Crystal	Case	Functional	Remark	Saddle-point energy of the lowest-barrier hop relative to bulk Na [eV]
an extra Na atom in amorphous Cu50Ta50	relaxed from the largest voids, mean over sites	r2SCAN	not checked against measurements; a learned potential made the glass; some hops end in hardly any well	3.58